{"compound": "WMoSi2", "space_group": "P4mm", "method": "SG4", "mean density of states in a window of roughly ±0.4 eV centred on EF [states/eV per atom]": 0.325}
{"compound": "MoCoGe", "system": "(001) film, about 14 Å thick (on the ordered crystal's own axes), with Hf for the outermost Mo", "method": "r2SCAN", "remark": "doubtful: the cells may be in different spin or electronic states, so their differences needn't come from the stated change", "mean density of states in a window of roughly ±0.2 eV centred on EF [states/eV per atom]": 0.649}
{"compound": "K₄As₃PH₄", "space_group": "P1", "method": "HSE06", "remark": "doubtful: it includes the strain energy of another functional's geometry", "mixing energy relative to KPH and KAsH in the P1 structure [meV atom⁻¹]": 2.754}
{"compound": "BaPdTe", "space_group": "I41md", "method": "r2SCAN+SOC", "effective mass of electrons [m₀]": 0.15}
{"compound": "CoAgCu₂", "space_group": "R3m", "system": "(112̄0) surface plane, 5.2 Å film", "method": "PBEsol", "magnetic moment [μB per atom]": 0.44}
{"compound": "ZnAl", "space_group": "P4/nmm", "system": "neutral Al vacancy, 32-atom cell", "method": "r2SCAN", "remark": "doubtful", "mean density of states in a window of roughly ±0.4 eV centred on EF [states/eV per atom]": 0.336}
{"compound": "HfNbSn₂S₈", "system": "neutral S monovacancy (site 5 of 8) in a sheet, 36-atom cell, from the pure elements", "method": "SOGGA", "remark": "doubtful: it includes the strain energy of another functional's geometry", "defect formation energy [eV]": 1.78}
{"compound": "RhCu₄Zn₅", "space_group": "P4/mmm", "system": "(110) surface plane, 6.3 Å film", "method": "BEEF-vdW", "mean density of states in a window of roughly ±0.2 eV centred on EF [states/eV per atom]": 0.360}
{"compound": "Zr₆CN₂", "space_group": "P3̄1m", "system": "neutral N monovacancy, 27-atom cell, from the pure elements", "method": "MACE-MPA-0 (machine-learned potential)", "defect formation energy [eV]": 4.16}
{"compound": "Ca₃BiO₆", "space_group": "R3̄", "system": "neutral Bi monovacancy (site 2 of 2), 40-atom cell", "method": "vdW-DF3-opt2", "mean density of states in a window of roughly ±0.4 eV centred on EF [states/eV per atom]": 0.220}
{"compound": "Au2Cu", "system": "(001) film, about 11 Å thick, with Ag for the outermost Au", "method": "HSE06", "WF [eV]": 4.17}
{"compound": "Ag₂ZnF₅", "space_group": "Cmcm", "system": "(001) surface plane, 5.3 Å film", "method": "MS-B86bl", "mean density of states in a window of roughly ±0.2 eV centred on EF [states/eV per atom]": 0.629}
{"compound": "La4Ga2Al", "space_group": "R-3m", "system": "(10-11) surface, 8.8 Å film", "method": "r2SCAN+D3(BJ)", "theoretical VBM–CBM gap [eV]": 0.00}
{"compound": "δ′-Ti₂N", "method": "PBEsol+DMFT", "highest long-lived on-site d-electron moment in the paramagnetic (PM) phase [μ_B]": 0.077, "largest instantaneous d-shell moment m_inst [μ_B]": 1.558, "quasiparticle mass renormalization": 1.200}
{"compound": "L12 YbAl₃", "system": "(311) surface plane, 7.6 Å film", "method": "MS-B86bl", "mean density of states in a window of roughly ±0.2 eV centred on EF [states/eV per atom]": 0.409}
{"compound": "Mg2CdHf3N6", "space_group": "P31m", "method": "N12-SX", "theoretical VBM–CBM gap [eV]": 3.49}
{"compound": "Sc5Sb4S", "space_group": "I4/mmm", "method": "r2SCAN", "cell parameter a [Å]": 4.087, "cell parameter along the c axis [Å]": 28.70, "D_calc [g/cm3]": 5.153, "average nearest-neighbor distance ⟨dNN⟩ [Å]": 2.791, "shortest interatomic contact [Å]": 2.615}
{"compound": "Mg₅Zn₃O₈", "space_group": "P2/m", "system": "Ag substitutional on Mg (site 3 of 3), 1 in 10", "method": "r2SCAN", "energy of substitution [eV]": 6.78}
{"compound": "huntite-type LaFe₃B₄O₁₂", "system": "S substitutional on O (site 3 of 3), 4.17% S", "method": "optB88-vdW", "remark": "not the ground state", "net spin magnetic moment per cell [μ_B]": 30, "maximum spin magnetic moment on a single atom [μ_B]": 4.091}
{"compound": "Sc₅In₂GaN₈", "space_group": "Cm", "system": "neutral In monovacancy (site 2 of 2), 32-atom cell", "method": "HSE06", "remark": "doubtful", "net spin magnetic moment per cell [μ_B]": 3}
{"compound": "In₂Ga₃Al₃Sb₈", "space_group": "P1", "system": "neutral Al monovacancy (site 1 of 3), 32-atom cell, from the pure elements", "method": "LDA", "remark": "doubtful: it includes the strain energy of another functional's geometry", "defect formation energy [eV]": 2.33}
{"compound": "YbSn₃", "system": "(111) film, about 11 Å thick, with Pb for the outermost Sn", "method": "PBEsol", "remark": "doubtful", "mean density of states in a window of roughly ±0.2 eV centred on EF [states/eV per atom]": 0.449}
{"compound": "Tl₂PdBr₄", "space_group": "P4/mmm", "system": "neutral Tl monovacancy, 28-atom cell", "method": "r2SCAN", "average outward movement of the atoms coordinating the defect site [Å]": 0.057, "largest displacement magnitude among host-lattice atoms [Å]": 0.180}
{"compound": "Ba₂Zn₄AlSn₃", "space_group": "C222", "system": "Ni substitutional on Zn (site 2 of 3), 1 in 12", "method": "PBEsol", "energy of substitution [eV]": 0.27}